Relaxed structures from a DFT study of a free-standing 1.1 nm thick (100) film of CuAl2 (I4/mcm); 11 atomic layers, both faces Al-terminated and cut 1.09 Å above the next Al layer, with 3.5 H atoms/nm² adsorbed in an ordered layer on the top face

They can include metastable forms, forms that only their symmetry keeps from distorting, and reference structures, such as a clean host or a free molecule. Many lattices were held, and may come from another functional.

A film (16 Al, 6 Cu and 1 H atoms), relaxed in PBEsol:
23
Lattice="4.7938 0 0 0 5.995 0 0 0 25.1" pbc="T T F"
Al 4.724 0.824 7.537
Al 2.361 5.043 7.538
Al 2.344 1.997 8.406
Al 4.753 3.907 8.421
Cu 3.546 5.949 9.623
Cu 1.151 5.952 9.591
Al 4.75 2.031 10.421
Al 2.346 3.876 10.424
Al 2.349 0.929 11.579
Al 4.747 4.965 11.581
Cu 3.553 2.936 12.516
Cu 1.159 2.954 12.513
Al 4.776 0.916 13.448
Al 2.366 4.973 13.442
Al 2.357 2.039 14.593
Al 4.764 3.9 14.576
Cu 1.177 5.943 15.424
Cu 3.556 5.926 15.457
Al 4.727 2.021 16.475
Al 2.409 3.936 16.664
Al 2.362 1.112 17.414
Al 4.764 5.372 17.564
H 1.217 4.202 18.025

A film (16 Al, 6 Cu and 1 H atoms), relaxed in PBEsol:
23
Lattice="4.7938 0 0 0 5.995 0 0 0 25.1" pbc="T T F"
Al 4.772 0.929 7.54
Al 2.411 5.161 7.522
Al 2.379 2.05 8.427
Al 4.789 3.958 8.399
Cu 1.188 5.99 9.586
Cu 3.589 5.994 9.619
Al 4.789 2.071 10.422
Al 2.384 3.917 10.421
Al 2.388 0.973 11.578
Al 4.785 5.008 11.573
Cu 1.183 2.981 12.512
Cu 3.582 2.998 12.517
Al 4.775 0.958 13.443
Al 2.358 5.018 13.443
Al 2.372 2.019 14.575
Al 4.777 3.878 14.593
Cu 1.168 5.971 15.426
Cu 3.585 5.984 15.449
Al 2.4 3.897 16.479
Al 4.732 1.974 16.683
Al 4.772 4.781 17.401
Al 2.387 0.56 17.55
H 1.094 1.636 18.073

A film (16 Al, 6 Cu and 1 H atoms), relaxed in PBEsol:
23
Lattice="4.7938 0 0 0 5.995 0 0 0 25.1" pbc="T T F"
Al 4.777 0.884 7.538
Al 2.404 5.171 7.538
Al 2.396 2.068 8.413
Al 4.785 3.986 8.413
Cu 1.193 0.03 9.613
Cu 3.59 0.03 9.645
Al 4.786 2.107 10.429
Al 2.394 3.947 10.429
Al 2.394 0.995 11.612
Al 4.787 5.06 11.612
Cu 1.193 3.027 12.485
Cu 3.59 3.027 12.534
Al 4.787 1.007 13.488
Al 2.394 5.047 13.488
Al 2.386 2.083 14.57
Al 0.001 3.972 14.57
Cu 1.193 0.03 15.455
Cu 3.59 0.03 15.559
Al 4.764 2.139 16.564
Al 2.417 3.916 16.564
Al 2.292 1.012 17.499
Al 0.095 5.043 17.499
H 1.193 0.03 18.604

A film (16 Al, 6 Cu and 1 H atoms), relaxed in r2SCAN:
23
Lattice="4.7938 0 0 0 5.995 0 0 0 25.1" pbc="T T F"
Al 4.77 0.903 7.562
Al 2.411 5.151 7.562
Al 2.389 2.069 8.409
Al 4.792 3.986 8.409
Cu 1.193 0.03 9.613
Cu 3.59 0.03 9.652
Al 4.786 2.105 10.426
Al 2.395 3.949 10.426
Al 2.394 0.99 11.618
Al 4.787 5.064 11.618
Cu 1.193 3.027 12.483
Cu 3.59 3.027 12.526
Al 4.782 1.01 13.501
Al 2.399 5.045 13.501
Al 2.385 2.075 14.56
Al 0.002 3.979 14.56
Cu 1.193 0.03 15.451
Cu 3.59 0.03 15.597
Al 4.736 2.153 16.553
Al 2.445 3.902 16.553
Al 2.252 1.051 17.481
Al 0.135 5.004 17.481
H 1.193 0.03 18.579

A film (16 Al, 6 Cu and 1 H atoms), relaxed in PBEsol:
23
Lattice="4.7938 0 0 0 5.995 0 0 0 25.1" pbc="T T F"
Al 4.791 0.812 7.6
Al 2.394 5.023 7.619
Al 2.394 1.992 8.448
Al 4.791 3.912 8.481
Cu 1.199 5.955 9.678
Cu 3.59 5.955 9.678
Al 4.791 2.032 10.478
Al 2.394 3.877 10.473
Al 2.394 0.917 11.665
Al 4.791 4.994 11.653
Cu 1.198 2.968 12.545
Cu 3.591 2.968 12.545
Al 4.791 0.958 13.53
Al 2.394 4.988 13.565
Al 2.394 2.063 14.594
Al 4.791 3.963 14.591
Cu 1.189 0.029 15.564
Cu 3.6 0.029 15.564
Al 2.394 3.98 16.497
Al 4.791 2.138 16.571
Al 2.394 1.323 17.366
Al 4.791 4.939 17.496
H 4.791 5.396 19.042

A film (16 Al, 6 Cu and 1 H atoms), relaxed in r2SCAN:
23
Lattice="4.7938 0 0 0 5.995 0 0 0 25.1" pbc="T T F"
Al 4.791 0.849 7.659
Al 2.394 4.961 7.677
Al 2.394 1.992 8.455
Al 4.791 3.893 8.484
Cu 1.199 5.947 9.697
Cu 3.59 5.947 9.697
Al 4.791 2.024 10.488
Al 2.394 3.873 10.476
Al 2.394 0.926 11.679
Al 4.791 5.008 11.679
Cu 1.198 2.982 12.539
Cu 3.591 2.982 12.539
Al 4.791 0.972 13.546
Al 2.394 5.014 13.573
Al 2.394 2.058 14.562
Al 4.791 4.029 14.559
Cu 1.189 0.062 15.61
Cu 3.6 0.062 15.61
Al 2.394 4.001 16.401
Al 4.791 2.161 16.509
Al 2.394 1.462 17.328
Al 4.791 4.834 17.46
H 4.791 5.173 19.017
